Calculations on interstitial As in β-Si3N4 (P63/m) with r2SCAN (remark: the spin is unsure; a lower state may be missing) yield an on-site magnetic moment of As in the +2 charge state, integrated over the PAW sphere of 0.39 μB and an on-site magnetic moment of As in the 0 charge state, integrated over the PAW sphere of 0.35 μB.

Calculations on the point defect As_O in tetragonal lead titanate (Wyckoff 1b site, 1-fold coordinated by Ti, mean neighbour distance 1.76 Å) with r2SCAN (remark: the spin is unsure) yield an on-site magnetic moment of As in the 0 charge state, integrated over the PAW sphere of 0.29 μB.